rev-vdW-DF2 gives interstitial C beneath the Ni-terminated (100) surface of δ-Ni2Si (b < a < c setting, C coverage 1.9 nm⁻², lowest-energy site ≤ 2.15 Å deep) a h_C above the clean-surface top atomic plane of -1.69 angstrom, a d_min(C–Ni) of 1.93 angstrom, a d_min(C–Si) of 2.01 angstrom and a Bader net atomic charge Q(C) of -1.05 e.